When monoclinic CsK₂Mn₃(P₂O₇)₂Cl (P2/c) is calculated with r²SCAN+U, the gap slope with pressure is -40.3 meV/GPa, the calculated gap slope with log volume is 1.73 eV, the calculated least direct gap slope with log volume is 1.56 eV, the log moment slope with log volume is 0.02 and the hydrostatic bulk modulus is 43.0 GPa.